DFT results

Calculations on a zinc–hydrogen defect pair (Zn_Sn–H_i) in rutile SnO2 (P42/mnm) (charge 0, spin 1/2, about C1 symmetry, nucleus: Sn with 6 O at 2.05 to 2.08 Å, 4.85 Å from the atom with the most spin) with r2SCAN on HSE06 geometries (remark: the isotropic part lacks core polarization) yield an isotropic ¹¹⁹Sn hyperfine coupling a of 24.0 MHz and an axial ¹¹⁹Sn hyperfine coupling b (A∥ = a + 2b) of -1.08 MHz.